{"formula": "O₂ as a molecular interstitial in an amorphous oxide with cation composition In:Ga = 1:2", "case": "at the edge of a void, settling at charge 0 as a triplet O₂ molecule attached by a 2.48 Å O–In bond, the remaining O having zero metal coordination", "xc": "HISS", "remark": "a learned potential made the glass; not checked against measurements, and a related check on crystals missed; one site in one model", "effective correlation energy U [eV]": 0.09}
{"formula": "the aqueous equilibrium [Ge(HO2)(OH)5]²⁻ + H2O2 ⇌ [Ge(HO2)2(OH)4]²⁻ + H2O", "case": "ligand, in any protonation state: peroxide", "xc": "ωB97M-V/C-PCM//B3LYP-D4 with no outer waters", "remark": "not checked against measurements, and ωB97M-V/SMD's mean absolute error on binding constants is 8.1 log units", "logarithmic equilibrium constant log K at 25 °C": 4.8}
{"formula": "amorphous InGaZnO_x (In/Ga/Zn molar ratio 4/1/1)", "case": "In atom (bonded to 5 O at 2.05 to 2.23 Å), quenched structure 3, no defects", "xc": "r2SCAN with semicore states", "remark": "such values missed their lab check, which had only other elements; a learned potential made the glass; the sign means little, as η is near 1", "nuclear quadrupole interaction constant C_Q(¹¹⁵In) [MHz]": 234}
{"formula": "a-InGaZnO₄", "case": "O atom (bonded to 1 In and 2 Ga; to 2 In and 2 Ga without the defect; 2.78 Å from the defect) at interstitial H (charge -1; as a hydroxyl; nearest metals Zn at 2.3 Å, Ga at 2.4 Å, Zn at 2.6 Å, Ga at 2.7 Å and Zn at 2.7 Å)", "xc": "LAK on r2SCAN geometries", "remark": "such values missed their lab check; a learned potential made the glass; the structure isn't a minimum in HSE06; it may ionize in a larger cell; metals trap two of the electrons, and in HSE06 such forms are almost never as stable as charge +1; includes a lasting rearrangement of the glass", "¹⁷O C_Q [MHz]": 3.82}
{"formula": "silicon (Si)", "case": "Al in an interstitial position (Alᵢ), charge +2, spin 1/2, about Td symmetry, nucleus: Si with 4 Si at 2.35 to 2.36 Å, 4.85 Å from the atom with the most spin, mean of 4 alike", "xc": "r2SCAN on HSE06 geometries", "spin density integrated over the atom's Voronoi cell [electrons]": 0.053}
{"formula": "h-BN-like bulk AlN (layers kept flat) with 16.7 cat.% B overall and alternating B-containing and B-free basal planes", "case": "σ = 0, Al₄₀B₈N₄₈ supercell", "xc": "r2SCAN+rVV10", "Al effective coordination number": 4.3, "mean bond distance of Al to its bonded neighbours [Å]": 1.916, "B effective coordination number": 3.2, "mean bond distance of B to its bonded neighbours [Å]": 1.547, "N effective coordination number": 3.4, "mean bond distance of N to its bonded neighbours [Å]": 1.788}
{"formula": "two-atom system of uncharged Au and Bi in free space", "case": "lowest of the calculated electronic states", "xc": "scalar-relativistic r2SCAN", "HOMO eigenvalue at an interatomic distance of 0.45 Å [eV]": -4.42, "HOMO eigenvalue at an interatomic distance of 0.5 Å [eV]": -3.63, "HOMO eigenvalue at an interatomic distance of 0.6 Å [eV]": -2.95, "HOMO eigenvalue at an interatomic distance of 0.7 Å [eV]": -3.74, "HOMO eigenvalue at an interatomic distance of 0.8 Å [eV]": -4.48, "HOMO eigenvalue at an interatomic distance of 0.9 Å [eV]": -5.68}
{"formula": "dysprosium oxide (Dy₂O₃)", "sg": "Ia3̄", "case": "substitutional Al on the Dy site (Al_Dy), Wyckoff 8a site with 6 O neighbours, mean distance 2.28 Å, chemical potentials set to the elemental phases", "xc": "DFT-HSE06", "remark": "the guest's 4f shell is frozen; not checked against measurements", "defect formation energy with EF halfway between the VBM and CBM [eV]": 2.62, "stable charge state q at midgap EF [e]": 0.00, "defect formation energy at the valence band maximum (q = +4) [eV]": 0.65, "defect formation energy at the valence band maximum (q = +3) [eV]": 0.85, "defect formation energy at the valence band maximum (q = +2) [eV]": 1.13, "defect formation energy at the valence band maximum (q = 0) [eV]": 2.62}